1. FeCo<sub>4</sub>Mn (#191): r²SCAN DOS near E<sub>F</sub> (about ±0.2 eV) 0.831 states/eV per atom, DOS spin polarization near E<sub>F</sub> -63.18 %, largest local magnetic moment (spin contribution) 3.376 μB, μ<sub>orb</sub> of the most magnetic element 0.027 μB